[r²SCAN] Zn4B6O12Te (I-43m), (100) surface, ending in half a plane of B over 2 Zn: shift of the outer B atoms toward the vacuum, relative to the slab midplane = 0.48 Å
[r²SCAN] CuScOSe (P4/nmm), (101) surface, ending in Se over CuO: shift of the outer Se atoms toward the vacuum, relative to the slab midplane = 0.20 Å
[r²SCAN] orthorhombic MgB12C2(101) slab (Imma), outermost layer MgC2, subsurface 4 B: shift of the outer Mg atoms toward the vacuum, relative to the slab midplane = 1.08 Å, shift of the outer C atoms toward the vacuum, relative to the slab midplane = -0.37 Å
[r²SCAN] triclinic Ca4GeN4(010) slab (P-1), outermost layer Ca, subsurface Ca and N (remark: The ionisation energy lies outside the usual range, so it may be wrong): shift of the outer Ca atoms toward the vacuum, relative to the slab midplane = -0.56 Å
[r2SCAN+rVV10] orthorhombic C8H6Br2CdN4(001) slab (Cmcm), outermost layer Br, subsurface CdC8N4H6: shift of the outer Br atoms toward the vacuum, relative to the slab midplane = 0.11 Å
[r2SCAN+U] orthorhombic barium dysprosium nickel oxide BaDy2NiO5(010) slab (Immm), outermost layer 2 O, subsurface BaDy2NiO: shift of the outer O atoms toward the vacuum, relative to the slab midplane = -0.52 Å
[r2SCAN+rVV10] Ba3Cd2As4 (C2/m), (100) surface, ending in As over Cd: shift of the outer As atoms toward the vacuum, relative to the slab midplane = 0.08 Å
[r²SCAN] orthorhombic yttrium nickel germanide YNiGe(001) slab (Pnma), outermost layer Y, subsurface NiGe: shift of the outer Y atoms toward the vacuum, relative to the slab midplane = -0.30 Å